Calculated properties

Fm-3m NaBr(100) on I-42d CdSnAs2(100) / r2SCAN+rVV10 with HSE06 band edges / valence-band offset (NaBr minus CdSnAs$_{2}$) -2.00 eV / conduction-band offset (NaBr minus CdSnAs$_{2}$) 3.15 eV